DFT results

a-Al2O3 (7.2 OH/nm²), reaction O-H* + CoCp(CO)2 → O-Co(CO)2* + CpH (CoCp(CO)2 = dicarbonyl(cyclopentadienyl)cobalt), supercell area 1.11 nm², p_gas = 10 Pa
functional: transition-state theory on optB88-vdW//r2SCAN+rVV10
remark: r2SCAN+rVV10 missed its lab check on sticking probabilities; one patch of a glass that a learned potential made; the slab has a lower form
log10 of the reverse rate constant in s⁻¹ at 250 °C: 7.9
log10 of the reaction probability at 250 °C: -8.2

bare (110) face of tungsten, reaction Ta(NMe2)5 → Ta(NMe2)4* + NMe2* (Ta(NMe2)5 = pentakis(dimethylamido)tantalum), supercell area 1.13 nm², p_gas = 10 Pa
functional: transition-state theory on optB88-vdW//r2SCAN+rVV10
remark: r2SCAN+rVV10 missed its lab check on sticking probabilities
log10 of the reverse rate constant in s⁻¹ at 250 °C: -4.1
log10 of the reaction probability at 250 °C: 0.0

bare (110) face of molybdenum, reaction Mo(CO)6 → Mo(CO)5* + CO* at a full inhibitor layer of (dimethylamino)trimethylsilane (bound by SiMe3(NMe2) → SiC5H14N* + ½ H2; 2.0 per nm²), supercell area 1.54 nm², p_gas = 10 Pa
functional: transition-state theory on optB88-vdW//r2SCAN+rVV10
remark: not checked against measurements; from a constrained structure, not a true saddle; the inhibitors move aside, over an unknown barrier; the rate leaves out the wait in a deeper state, so may be far too fast; the top may be a constrained point on the way into the layer; with estimated vibrations
log10 of the reverse rate constant in s⁻¹ at 250 °C: -22.7
log10 of the reaction probability at 250 °C: -9.7

amorphous HfO2 with 6.7 OH per nm², reaction [C6H6N]* + MoCl5 → Cl* + [C6H6N]MoCl4 at a full inhibitor layer of aniline (bound by aniline + OH* → C6H6N* + H2O; 4.2 per nm²), 1.19 nm² cell, gas at 10 Pa
functional: transition-state theory on optB88-vdW//r2SCAN+rVV10
remark: not checked against measurements; from a constrained structure, not a true saddle; one patch of a glass that a learned potential made; with estimated vibrations
log10 of the reverse rate constant in s⁻¹ at 400 °C: -2.5
log10 of the reaction probability at 400 °C: -8.0